First-principles data

Ta3NiH4 (P4/mmm); DFT (r2SCAN); formation energy: -0.1 eV/atom
Ba2Mn2SbAsF2 (P4/nmm); DFT (r2SCAN); minimum interband spacing to the next-higher band over near-edge electron states: 0.00 eV; smallest separation ΔE_min to the next band for near-edge hole states: 0.00 eV
NbPtGe (#62); DFT (PBEsol); cell volume per atom: 16 Å³/atom
Mg3SbI3 (Pm-3m); r2SCAN+rVV10; formation energy: -0.8 eV/atom
Pr2ScIrO6 (#14); DFT (r2SCAN); cell volume per atom: 13 Å³/atom
K2TiS3 (#15); GW (G0W0@r2SCAN); calculated band gap: 2.6 eV
Cs2NaGaF6 (#225); hybrid DFT (HSE06); calculated direct band gap: 8.56 eV
cubic perovskite CsCaCl3; hybrid DFT (HSE06); calculated direct band gap: 7.07 eV